DFT results

Zr3Os3SiP2 in P-62m
functional: DFT-PBEsol
formation energy: -1.02 eV/atom

Pt5Ga2Si8 in I4/m
functional: DFT (r2SCAN)
formation energy: -0.52 eV/atom